Simulation summary

B3N2P [C222], O substituting for N (site 3 of 3), 1 in 8 / r2SCAN / ΔE_sub: -0.60 eV
V2MoRu3 [P4/mmm], neutral V-on-Ru antisite (14-fold site), 24-atom cell / HSE06 / D(E) averaged from about 0.4 eV below to about 0.4 eV above EF: 0.526 states/eV per atom
Cd4ZnHgS6 [Cm] / r2SCAN / heat of formation: -0.72 eV/atom
Rh4Ni3Ge [I4/mmm], (100) surface, 7.6 Å film / HSE06 / net magnetic moment μ: 0.68 Bohr magnetons per atom
orthorhombic CuGeO3 [Pmma], sheet, 1 layer / r2SCAN+D3(BJ) (remark: not the ground state) / net magnetic moment μ: 0.20 Bohr magnetons per atom
KTl4Br5 [Immm], Cl_Br center (site 1 of 3), 1 out of 15 / HSE06 / calculated maximum gap around the Fermi energy: 3.256 eV / calculated E_gap (HOMO-LUMO): 3.256 eV
PtSbAs [P21/c], (010) surface, 9.4 Å film / HSE06 / D(E) averaged from about 0.2 eV below to about 0.2 eV above EF: 0.329 states/eV per atom
Mg4Cd4S4Te3Se [I4/mmm] / PET-MAD-S 1.6 (machine-learned potential) / heat of formation: -0.90 eV/atom
Rh5Pd [P4/mmm], (110) slab, 7.6 Å thick layer / PBEsol / work function φ: 5.24 eV
MnTe2 [Cmcm], Te_Mn^{×} center, 24-site supercell / HSE06 / D(E) averaged from about 0.4 eV below to about 0.4 eV above EF: 0.260 states/eV per atom / near-EF spin polarization: 15.72 % / net magnetic moment of the simulation cell (spin only): 3.366 Bohr magnetons / maximum atom-resolved spin moment: 4.140 Bohr magnetons
Ca3Mg2Au3 [P-31m] / r2SCAN / D(E) averaged from about 0.4 eV below to about 0.4 eV above EF: 0.514 states/eV per atom
In3Al2P4Sb [R3m] / PET-OMAD-S (machine-learned potential) / heat of formation: -0.23 eV/atom